Simulation summary

Formula & Symmetry & Method & Result \\
\hline
SrRhIn2Al2 & Pmma & r2SCAN meta-GGA & average volume of strontium atoms by Bader partitioning 19.5 Å³; average volume of rhodium atoms by Bader partitioning 30.5 Å³; average volume of indium atoms by Bader partitioning 27.5 Å³; average volume of aluminum atoms by Bader partitioning 12.2 Å³ \\
tetragonal RbNaTl$_2$Cl$_8$ & No. 82 & r2SCAN+rVV10 & average volume of rubidium atoms by Bader partitioning 25.6 Å³; average volume of sodium atoms by Bader partitioning 10.4 Å³; average volume of thallium atoms by Bader partitioning 20.3 Å³; average volume of chlorine atoms by Bader partitioning 32.9 Å³ \\
Sc4SnC2S & P-6m2 & r2SCAN meta-GGA & average volume of scandium atoms by Bader partitioning 10.3 Å³; average volume of tin atoms by Bader partitioning 33.7 Å³; average volume of carbon atoms by Bader partitioning 18.3 Å³; average volume of sulfur atoms by Bader partitioning 23.2 Å³ \\
tetragonal Sr$_2$La$_2$Mn$_4$O$_{11}$ & No. 139 & r2SCAN+U & average volume of strontium atoms by Bader partitioning 16.1 Å³; average volume of lanthanum atoms by Bader partitioning 17.9 Å³; average volume of manganese atoms by Bader partitioning 8.4 Å³; average volume of oxygen atoms by Bader partitioning 12.2 Å³ \\
monoclinic CuH$_4$P$_2$O$_6$ & No. 14 & r2SCAN meta-GGA & average volume of copper atoms by Bader partitioning 10.4 Å³; average volume of hydrogen atoms by Bader partitioning 5.6 Å³; average volume of phosphorus atoms by Bader partitioning 3.6 Å³; average volume of oxygen atoms by Bader partitioning 16.0 Å³ \\
orthorhombic Nb$_2$VGe$_6$ & No. 21 & r2SCAN meta-GGA & average volume of niobium atoms by Bader partitioning 14.4 Å³; average volume of vanadium atoms by Bader partitioning 11.1 Å³; average volume of germanium atoms by Bader partitioning 16.8 Å³ \\
orthorhombic Ti$_6$Co$_2$Ir & No. 71 & r2SCAN meta-GGA & average volume of titanium atoms by Bader partitioning 11.9 Å³; average volume of cobalt atoms by Bader partitioning 18.0 Å³; average volume of iridium atoms by Bader partitioning 28.6 Å³ \\
monoclinic V$_3$O$_4$F$_2$ & No. 4 & r2SCAN+U & average volume of vanadium atoms by Bader partitioning 7.7 Å³; average volume of oxygen atoms by Bader partitioning 12.3 Å³; average volume of fluorine atoms by Bader partitioning 11.6 Å³ \\